Simulation summary

Ag₄SnSb (P4mm) was studied in DFT (PBEsol), where its elastic constant C33 equals 147.6 GPa, its elastic constant C44 equals 5.13 GPa and its Poisson's ratio (Hill average) equals 0.425.
BaNiPb3 (I4mm) was studied in DFT (r2SCAN), where its elastic constant C33 equals 81.85 GPa, its elastic constant C44 equals 21.63 GPa, its Poisson's ratio (Hill average) equals 0.299, its longitudinal speed of sound in a polycrystal equals 2.942 km/s, its transverse speed of sound in a polycrystal equals 1.574 km/s and its elastic Debye temperature equals 172.0 K.
Within r²SCAN+D3(BJ), Ga₃Se₂S (P3m1) (at 3 GPa) is found to have an elastic constant C33 of 75.02 GPa, an elastic constant C44 of 20.68 GPa and a Poisson's ratio (Hill average) of 0.268.
Al₆SbAs₅ (R3) was studied in hybrid DFT (HSE06), where its elastic constant C33 equals 151.5 GPa, its elastic constant C44 equals 33.84 GPa, its Poisson's ratio (Hill average) equals 0.260, its Vickers hardness (empirical estimate) equals 6.209 GPa, its longitudinal speed of sound in a polycrystal equals 5.762 km/s and its transverse speed of sound in a polycrystal equals 3.281 km/s.
Mg₂CoZn₃ (R3̄m) was studied in hybrid DFT (HSE06), where its elastic constant C33 equals 187.4 GPa, its elastic constant C44 equals 58.09 GPa, its Poisson's ratio (Hill average) equals 0.245, its longitudinal speed of sound in a polycrystal equals 5.367 km/s, its transverse speed of sound in a polycrystal equals 3.118 km/s and its elastic Debye temperature equals 416.0 K.
Within DFT (r2SCAN), Ti2V3Rh (R-3m) (on the lattice of Hf2V3Rh) is found to have an elastic constant C33 of 222.0 GPa, an elastic constant C44 of 70.03 GPa, a Poisson's ratio (Hill average) of 0.296, a longitudinal speed of sound in a polycrystal of 5.879 km/s, a transverse speed of sound in a polycrystal of 3.166 km/s and an elastic Debye temperature of 416.6 K.
Within DFT (r2SCAN), SnSi4 (I41/amd) is found to have an elastic constant C33 of 138.8 GPa, an elastic constant C44 of 65.12 GPa, a Poisson's ratio (Hill average) of 0.225, a Vickers hardness (empirical estimate) of 8.301 GPa, a longitudinal speed of sound in a polycrystal of 6.776 km/s and a transverse speed of sound in a polycrystal of 4.037 km/s.
Mn₃CdO₄ (R3̄m) was studied in DFT (r2SCAN), where its elastic constant C33 equals 234.7 GPa, its elastic constant C44 equals 52.47 GPa, its largest spin moment on one atom equals 4.242 μB, its Poisson's ratio (Hill average) equals 0.339, its longitudinal speed of sound in a polycrystal equals 6.195 km/s and its transverse speed of sound in a polycrystal equals 3.055 km/s.
Sr₄Hg₅La (P4/mmm) was studied in DFT (PBEsol), where its elastic constant C33 equals 60.36 GPa, its elastic constant C44 equals 23.31 GPa, its Poisson's ratio (Hill average) equals 0.271, its longitudinal speed of sound in a polycrystal equals 2.779 km/s, its transverse speed of sound in a polycrystal equals 1.559 km/s and its elastic Debye temperature equals 166.8 K.
LiO₂Cl (P4₂/ncm) was studied in rev-vdW-DF2, where its elastic constant C33 equals 24.43 GPa, its elastic constant C44 equals 4.44 GPa and its Poisson's ratio (Hill average) equals 0.341.
TiNbN (P4/nmm) was studied in hybrid DFT (HSE06), where its elastic constant C33 equals 399.1 GPa, its elastic constant C44 equals 89.23 GPa, its Poisson's ratio (Hill average) equals 0.314, its longitudinal speed of sound in a polycrystal equals 7.441 km/s, its transverse speed of sound in a polycrystal equals 3.873 km/s and its elastic Debye temperature equals 554.8 K.
Within DFT (PBEsol), Ta₄Ni (I4/m) is found to have an elastic constant C33 of 272.9 GPa, an elastic constant C44 of 59.01 GPa, a Poisson's ratio (Hill average) of 0.389, a longitudinal speed of sound in a polycrystal of 4.171 km/s, a transverse speed of sound in a polycrystal of 1.780 km/s and an elastic Debye temperature of 235.9 K.
Within DFT (PBEsol), BaAuZn₂Pb (I4mm) (on the lattice of BaAuZn2Ge) is found to have an elastic constant C33 of 134.1 GPa, an elastic constant C44 of 21.59 GPa, a Poisson's ratio (Hill average) of 0.389, a longitudinal speed of sound in a polycrystal of 3.627 km/s, a transverse speed of sound in a polycrystal of 1.546 km/s and an elastic Debye temperature of 187.7 K.
Within hybrid DFT (HSE06), CuCo₂Al₃ (I4/mmm) is found to have an elastic constant C33 of 223.1 GPa, an elastic constant C44 of 135.8 GPa, a Poisson's ratio (Hill average) of 0.271, a longitudinal speed of sound in a polycrystal of 6.959 km/s, a transverse speed of sound in a polycrystal of 3.900 km/s and an elastic Debye temperature of 568.8 K.
Within DFT (PBEsol), CaNiCoC2 (I-4m2) is found to have an elastic constant C33 of 194.1 GPa, an elastic constant C44 of 26.47 GPa, a Poisson's ratio (Hill average) of 0.329, a longitudinal speed of sound in a polycrystal of 6.243 km/s, a transverse speed of sound in a polycrystal of 3.150 km/s and an elastic Debye temperature of 469.0 K.
PtAgRu₆ (P4/mmm) was studied in DFT (PBEsol), where its elastic constant C33 equals 461.6 GPa, its elastic constant C44 equals 187.8 GPa, its Poisson's ratio (Hill average) equals 0.270, its longitudinal speed of sound in a polycrystal equals 6.161 km/s, its transverse speed of sound in a polycrystal equals 3.460 km/s and its elastic Debye temperature equals 476.9 K.
Within DFT (r2SCAN), TiIrGa (P63/mmc) is found to have an elastic constant C33 of 265.2 GPa, an elastic constant C44 of 22.11 GPa, a Poisson's ratio (Hill average) of 0.390, a longitudinal speed of sound in a polycrystal of 4.741 km/s, a transverse speed of sound in a polycrystal of 2.014 km/s and an elastic Debye temperature of 276.5 K.
Within BEEF-vdW, Al₂TeSe (P3m1) is found to have an elastic constant C33 of 14.71 GPa, an elastic constant C44 of 3.50 GPa and a Poisson's ratio (Hill average) of 0.245.
Y₂AsBi (P4/mmm) was studied in BLYP, where its elastic constant C33 equals 134.7 GPa, its elastic constant C44 equals 31.00 GPa, its Poisson's ratio (Hill average) equals 0.230, its longitudinal speed of sound in a polycrystal equals 4.172 km/s, its transverse speed of sound in a polycrystal equals 2.471 km/s and its elastic Debye temperature equals 263.2 K.
Ti2MnPt2CuIn2 (P-4m2) (on the lattice of Ti2MnPt2CuAl2) was studied in DFT (PBEsol), where its elastic constant C33 equals 295.1 GPa, its elastic constant C44 equals 130.5 GPa, its Poisson's ratio (Hill average) equals 0.410, its longitudinal speed of sound in a polycrystal equals 5.316 km/s, its transverse speed of sound in a polycrystal equals 2.080 km/s and its elastic Debye temperature equals 292.9 K.
YCo2Al2 (I4/mmm) was studied in DFT (r2SCAN), where its elastic constant C33 equals 184.8 GPa, its elastic constant C44 equals 40.71 GPa, its Poisson's ratio (Hill average) equals 0.358, its longitudinal speed of sound in a polycrystal equals 5.713 km/s, its transverse speed of sound in a polycrystal equals 2.684 km/s and its elastic Debye temperature equals 358.3 K.
MgH₁₂TeO₉ (R3) was studied in DFT (PBEsol), where its elastic constant C33 equals 55.54 GPa, its elastic constant C44 equals 12.48 GPa, its Poisson's ratio (Hill average) equals 0.297, its longitudinal speed of sound in a polycrystal equals 4.980 km/s, its transverse speed of sound in a polycrystal equals 2.677 km/s and its elastic Debye temperature equals 435.3 K.
Within DFT (PBEsol), Sc₄ZrHg (P4/mmm) is found to have an elastic constant C33 of 94.95 GPa, an elastic constant C44 of 54.39 GPa, a Poisson's ratio (Hill average) of 0.289, a longitudinal speed of sound in a polycrystal of 4.420 km/s, a transverse speed of sound in a polycrystal of 2.407 km/s and an elastic Debye temperature of 283.3 K.
Ga₄P₃Bi (I4̄2m) was studied in DFT (r2SCAN), where its elastic constant C33 equals 114.7 GPa, its elastic constant C44 equals 59.55 GPa, its Poisson's ratio (Hill average) equals 0.231, its longitudinal speed of sound in a polycrystal equals 5.031 km/s, its transverse speed of sound in a polycrystal equals 2.975 km/s and its elastic Debye temperature equals 346.8 K.
Al₃MoRu₂ (P4/mmm) was studied in GAM, where its elastic constant C33 equals 269.2 GPa, its elastic constant C44 equals 152.5 GPa, its Poisson's ratio (Hill average) equals 0.266, its longitudinal speed of sound in a polycrystal equals 6.667 km/s, its transverse speed of sound in a polycrystal equals 3.766 km/s and its elastic Debye temperature equals 517.6 K.
Within DFT (r2SCAN), Sc₄Sb₂SiP (P3̄m1) is found to have an elastic constant C33 of 132.8 GPa, an elastic constant C44 of 66.93 GPa, a Poisson's ratio (Hill average) of 0.301, a longitudinal speed of sound in a polycrystal of 5.329 km/s, a transverse speed of sound in a polycrystal of 2.843 km/s and an elastic Debye temperature of 335.2 K.
Within DFT (PBEsol), Nb₃TaMo₄ (P4/mmm) is found to have an elastic constant C33 of 407.3 GPa, an elastic constant C44 of 65.53 GPa, a Poisson's ratio (Hill average) of 0.335, a longitudinal speed of sound in a polycrystal of 5.730 km/s, a transverse speed of sound in a polycrystal of 2.851 km/s and an elastic Debye temperature of 375.6 K.
Within HISS, MgCdSe2 (P4/mmm) is found to have an elastic constant C33 of 124.5 GPa, an elastic constant C44 of 39.35 GPa, a Poisson's ratio (Hill average) of 0.266, a longitudinal speed of sound in a polycrystal of 4.698 km/s, a transverse speed of sound in a polycrystal of 2.654 km/s and an elastic Debye temperature of 315.0 K.
Within DFT (PBEsol), AlAsS4 (I-4) is found to have an elastic constant C33 of 35.76 GPa, an elastic constant C44 of 23.02 GPa, a Poisson's ratio (Hill average) of 0.233, a longitudinal speed of sound in a polycrystal of 3.709 km/s, a transverse speed of sound in a polycrystal of 2.190 km/s and an elastic Debye temperature of 252.8 K.
Hf₃Pt₂NiSi₃ (P3m1) was studied in DFT (PBEsol), where its elastic constant C33 equals 292.1 GPa, its elastic constant C44 equals 72.97 GPa, its Poisson's ratio (Hill average) equals 0.308, its longitudinal speed of sound in a polycrystal equals 4.921 km/s, its transverse speed of sound in a polycrystal equals 2.593 km/s and its elastic Debye temperature equals 332.8 K.
TiZr₃S₄Se₄ (P3m1) was studied in rVV10, where its elastic constant C33 equals 35.56 GPa, its elastic constant C44 equals 4.16 GPa and its Poisson's ratio (Hill average) equals 0.332.
Within Hartree-Fock+SOC, KIrO₂ (P3̄m1) is found to have an elastic constant C33 of 255.3 GPa, an elastic constant C44 of 26.54 GPa, a Poisson's ratio (Hill average) of 0.295, a longitudinal speed of sound in a polycrystal of 5.151 km/s, a transverse speed of sound in a polycrystal of 2.776 km/s and an elastic Debye temperature of 386.1 K.